Crystal, System, Method, Remark, Average absolute value of e²qQ/h (C_Q) for ⁷¹Ga at 7 such sites occupied by gallium [MHz], "⁷¹Ga QCC magnitude (C_Q), min. of 7 sites where the metal is Ga [MHz]", "⁷¹Ga QCC magnitude (C_Q), max. of 7 sites where the metal is Ga [MHz]", "⁷¹Ga NMR C_Q magnitude spread (1σ, 7 sites where that atom is Ga) [MHz]"
"a-InGaZnO4 (low density, 5.53 g/cc)", metal with a share of the trapped electrons at interstitial H (charge -1; with two electrons trapped on metals), r2SCAN, such values missed their lab check; a learned potential made the glass; some sites may ionize in a larger cell; most sites include a lasting rearrangement of the glass; most sites are probably less stable than at charge +1, 29.9, 14.7, 58.6, 15.8